Computed values

1. NbSTe₃W, two-dimensional (2D) nanosheet: PET-OMAD-S (machine-learned potential) mixing energy relative to isostructural NbWS₄ and NbWTe₄ sheets 13.00 meV per atom
2. NbWTeS3, sheet: GGA-PBE (remark: doubtful: it includes the strain energy of another functional's geometry) mixing energy relative to isostructural NbWS₄ and NbWTe₄ sheets 20.06 meV per atom